First-principles data

With vdW-DF2, we obtain for NaSr2LiCl6 (R3) an electron effective mass m* of 0.42 mₑ.

With PET-OMat-S (machine-learned potential), we obtain for tetragonal intermetallic VAu (P4/mmm) a volume per atom of 16 Å^3/atom.

With DFT-HSE06, we obtain for Li2HgSiS3Te (Cm) an E_form of -0.8 eV atom⁻¹.

Calculations on tetragonal HgCu2SiSe4 (I-42m) (under biaxial strain of -3% in the (001) plane) with DFT-r2SCAN (remark: without LO-TO splitting) yield a maximum zone-center phonon frequency (no LO-TO splitting) of 420 cm⁻¹.

With B1WC, we obtain for Ba4SSe3 (Cmmm) (+2.4% biaxial strain in the (100) plane) a calculated lowest direct bandgap of 2.897 eV.

With PET-OMat-S (machine-learned potential), we obtain for AgCuZnGeSe4 (I-4) (remark: without LO-TO splitting) a maximum zone-center phonon frequency (no LO-TO splitting) of 234 cm⁻¹.

Calculations on orthorhombic CuPSe (Pmn2_1) with DFT-r2SCAN (remark: without LO-TO splitting) yield a maximum zone-center phonon frequency (no LO-TO splitting) of 393 cm⁻¹.

Calculations on cubic sodium gold hafnium telluride NaAu3HfTe4 (P-43m) with MS1 yield an electron effective mass m* of 0.12 mₑ.